[r2SCAN] HfFe2P2 in P-3m1: maximum spin moment within an atomic sphere = 1.93 Bohr magnetons
[r2SCAN] V5Ni4Pt in P4/mmm: maximum spin moment within an atomic sphere = 0.73 Bohr magnetons
[r2SCAN+rVV10] SrFeSi in P4/nmm: maximum spin moment within an atomic sphere = 2.44 Bohr magnetons
[r2SCAN] Sc2CoGe2 in C2/m: maximum spin moment within an atomic sphere = 0.98 Bohr magnetons
[r2SCAN] Ti6Pd5Au in Immm: maximum spin moment within an atomic sphere = 0.69 Bohr magnetons, energy by which the best altermagnetic configuration is favored over the best non-altermagnetic one = -17 meV per magnetic atom
[r2SCAN] Zr6VSb2 in P-62m: maximum spin moment within an atomic sphere = 1.31 Bohr magnetons
[r2SCAN+U] Na3NiPd2O6 in C2/m: maximum spin moment within an atomic sphere = 1.69 Bohr magnetons
[r2SCAN] Sc3Co in P212121: maximum spin moment within an atomic sphere = 0.38 Bohr magnetons, splitting between spin-up and spin-down bands averaged over the top 1 eV of filled states = 0.016 eV, average spin splitting within 1 eV above the conduction band minimum = 0.012 eV, highest degree of spin polarisation of an electric current = 6 %, energy by which the best altermagnetic configuration is favored over the best non-altermagnetic one = 1.6 meV per magnetic atom
[r2SCAN] MgRh2IrO6 in R3: maximum spin moment within an atomic sphere = 0.39 Bohr magnetons
[r2SCAN+U] Ta2VO6 in P-31m: maximum spin moment within an atomic sphere = 2.31 Bohr magnetons
[r2SCAN+U] K2Ni(CO3)(PO4) in P21/m: maximum spin moment within an atomic sphere = 1.30 Bohr magnetons
[r2SCAN] MnAs2 in Pnnm: maximum spin moment within an atomic sphere = 3.26 Bohr magnetons, energy by which the best altermagnetic configuration is favored over the best non-altermagnetic one = -93 meV per magnetic atom
[r2SCAN] TiMnCu4Zn2 in P4/mmm: maximum spin moment within an atomic sphere = 3.86 Bohr magnetons
[r2SCAN] RbOs2O6 in Fd-3m: maximum spin moment within an atomic sphere = 0.66 Bohr magnetons
[r2SCAN] K2PaOsO6 in Fm-3m: maximum spin moment within an atomic sphere = 1.30 Bohr magnetons
[r2SCAN] Hf3Zr3MnBi2 in P-62m: maximum spin moment within an atomic sphere = 2.87 Bohr magnetons
[r2SCAN+rVV10] β-FeSe in P4/nmm: maximum spin moment within an atomic sphere = 3.05 Bohr magnetons
[r2SCAN] MgMn3Ru3P4 in P-6m2: maximum spin moment within an atomic sphere = 3.15 Bohr magnetons
[r2SCAN+U] AgMnAs2O7 in C2: maximum spin moment within an atomic sphere = 3.48 Bohr magnetons
[r2SCAN] Li6FeN4 in P42/nmc: maximum spin moment within an atomic sphere = 1.39 Bohr magnetons
[r2SCAN+rVV10] CuSe6F2 in P-1: maximum spin moment within an atomic sphere = 0.54 Bohr magnetons
[r2SCAN] TaNbMn4 in P-3m1: maximum spin moment within an atomic sphere = 2.88 Bohr magnetons
[r2SCAN] MnZn3 in I4/mmm: maximum spin moment within an atomic sphere = 3.62 Bohr magnetons [experiment: MnZn3 (α): ordered moment 2.5 μB (for Mn, neutron diffraction)]
[r2SCAN] NbMn3 in R-3m: maximum spin moment within an atomic sphere = 3.20 Bohr magnetons